- amorphous Ga-Zn oxide (Ga:Zn = 1:1), Zn atom (bonded to 4 O at 1.90 to 2.06 Å) (the lower in coupling of 2 such), defect-free, quenched sample 3: DFT-r2SCAN (remark: such values missed their lab check; a learned potential made the glass) C_Q(⁶⁷Zn) -25.8 MHz, quadrupole asymmetry parameter η 0.35
- wurtzite ZnO (space group P63mc), P on O's site, net spin 0 μB at charge +1 and 1 μB at charge 0: DFT-HSE06 (remark: one charge is never the lowest (negative U); a lower electronic state was found; such energies were too low in their lab check) Franck-Condon photoionization energy for electron release from charge 0 2.48 eV, vertical luminescence energy for valence-band hole capture, initial defect charge 0 0.06 eV
- cubic diamond (carbon), substitutional Mg neighboring substitutional Ge (MgC–GeC), charge -1, spin 1/2, about Cs symmetry, nucleus: C with 4 C at 1.55 to 1.58 Å, 2.56 Å from the atom with the most spin, mean of 2 alike: r2SCAN on HSE06 geometries (remark: in a test radical the isotropic part was over 25% off the all-electron value) ¹³C isotropic hyperfine parameter a_iso 20.5 MHz, ¹³C anisotropic hyperfine parameter b (A∥ = a + 2b) 1.43 MHz
- a-InZnO (In:Zn = 5:1), Zn atom (bonded to 5 O; 3.68 Å from the defect) at an O vacancy holding one H (charge +1; as H on metal; the missing O was bonded to 3 In; nearest metals In at 2.0 Å, In at 2.0 Å, In at 2.2 Å, Zn at 3.3 Å and In at 3.6 Å): DFT-r2SCAN (remark: not checked against measurements; a learned potential made the glass; without the cell's charged background, about 0.2 eV higher per unit of positive charge; with the core hole its sign may differ) Zn 1s binding energy shift without final-state effects, relative to the Zn average in the defect-free film -0.20 eV, initial-state zinc 1s core-electron binding energy minus that of the same atom without the defect 0.03 eV
- bond-breaking step RhF6* → RhF5* + F* on silicon-precovered rhodium (111), 9.9 Si nm⁻², surface cell area 1.01 nm²: r2SCAN+rVV10//rev-vdW-DF2 (remark: the same calculation in rev-vdW-DF2 missed its lab check on clean surfaces' barriers; an adsorbed state may be short-lived; it may split as it lands; the slab's lower magnetic state isn't used; further bonds break past the saddle) energy barrier for the surface reaction from the adsorbed initial state 0.10 eV
- reaction Ni(tmeda)Cl2* → NiCl2* + tmeda* on Ni/Si-terminated NiSi(010) (axes b < a < c), tmeda: tetramethylethylenediamine: r2SCAN+rVV10//rev-vdW-DF2 (remark: this method puts whole depositions too far uphill; may be bound too weakly, as this method favours another spin) reaction energy relative to isolated adsorbed species, without coadsorbate interactions -0.53 eV
- the reaction CHCCHCHCO* → CHCHCCH* + CO* on Ir(100): harmonic transition-state theory on optB88-vdW//rev-vdW-DF2 (remark: the same calculation in rev-vdW-DF2 missed its lab check on barriers) decadic logarithm of the forward rate coefficient in s⁻¹ at 200 °C 9.5, decadic logarithm of the forward rate coefficient in s⁻¹ at 300 °C 10.2, decadic logarithm of the forward rate coefficient in s⁻¹ at 400 °C 10.7, log10 of the reverse reaction rate per site in s⁻¹ at unit coverages and 300 °C 1.3
- hydroxylated monoclinic HfO2(-111) surface bearing 2.3 terminal OH, 2.3 bridging OH and 2.3 H2O per nm², reaction O-H* + Hf(NEtMe)4 → O-Hf(NEtMe)3* + HNEtMe (first ligand exchange), 1.31 nm² supercell: r2SCAN+rVV10 zero-point correction to E_TS − E(separated reactants) -0.05 eV